According to r2SCAN+rVV10, rhombohedral Cs₂Au [R-3m] has a volume of 65 Å³ per atom.